Simulation summary

* low-density amorphous structure of InGaZnO4 at 5.24 grams per cubic centimetre, Ga atom (neighbours O at 1.82, 1.84, 1.84 and 1.87 Å; nearest metal Ga at 3.08 Å; 4.58 Å from the defect) at an O vacancy holding one H (charge 0; as H on metal; the missing O was bonded to 1 In, 1 Ga and 1 Zn; nearest metals In at 1.5 Å, Ga at 1.8 Å, Zn at 2.2 Å, Zn at 3.4 Å and Zn at 3.5 Å): HSE06 on r2SCAN geometries (remark: a learned potential made the glass; this form is never the stable one in HSE06) s-channel spin population in the atom's projector augmented-wave sphere 0.004 electrons, α minus β p-electron population in the atom's PAW sphere 0.005 electrons, net spin of d character in the atom's projector augmented-wave sphere 0.001 electrons